Computed values

amorphous InGaZnO₄ (quenching rate = 270 K/ps) with one O atom replaced by F was studied in DD-PBE0 (remark: a learned potential made the glass; not checked against measurements; the sites that gave a value needn't be typical), where its standard deviation over sites of the reaction energy of filling the O vacancy (from ½F2, charge 0 when empty and +1 when filled, Fermi level at the conduction band minimum) equals 0.41 eV and its standard deviation over sites of the reaction energy of filling the O vacancy (from ½F2, charge +2 when empty and +1 when filled, Fermi level at the conduction band minimum) equals 0.57 eV.